Task: estimate the r2SCAN result for Pd<sub>2</sub>SrSi<sub>2</sub> [I4/mmm].
Answer: real part of the dielectric function at 633 nm -8.8 and Im(ε) at 633 nm 8.8

Q: What does r2SCAN give for TiMoC2 [R3m]?
A: The average Bader charge of Ti is 1.78 e, the average Bader charge of Mo is 1.37 e and the average Bader charge of C is -1.58 e.

Q: What does r2SCAN+U shifted to the HSE06 gap give for PdCoF<sub>6</sub> [R-3]?
A: The refractive index in the long-wavelength limit is 2.13, the electronic part of the relative permittivity (ε<sub>el</sub>) is 4.54, the refractive index at 589 nm is 2.66, the optical birefringence (λ → ∞) is 0.097, the 589 nm birefringence is 0.286 and the photon energy at which the direct absorption coefficient reaches 1 μm⁻¹ is 2.30 eV.

Task: estimate the r2SCAN+rVV10 result for Zn<sub>4</sub>CdTe<sub>5</sub> [P3m1].
Answer: mean Cd Bader volume 23.4 Å3, mean Zn Bader volume 17.0 Å3 and mean Te Bader volume 40.4 Å3